{"formula": "InPt2Y(010)", "sg": "P21/m", "case": "film 6.5 angstroms in thickness", "xc": "r2SCAN+SOC", "workfunction [eV]": 4.01}
{"formula": "Ag3NbSe2Te2", "sg": "Cmm2", "case": "neutral Ag_Nb, 32-atom supercell, elemental reference states", "xc": "r2SCAN+D3(BJ)", "remark": "doubtful: it includes the strain energy of another functional's geometry", "ΔEf [eV]": 4.74}